Compound  Symmetry  Functional  Remark  Energy of mixing ΔE$_{mix}$ (reference states: Cu$_{2}$HgSiO$_{4}$ and Cu$_{2}$CdSiO$_{4}$, both in space group Pmn21) [meV/atom]
ordered Cu$_{2}$Cd$_{0.5}$Hg$_{0.5}$SiO$_{4}$  Pm, no. 6  PBEsol+D3(BJ)  doubtful: it includes the strain energy of another functional's geometry  -0.483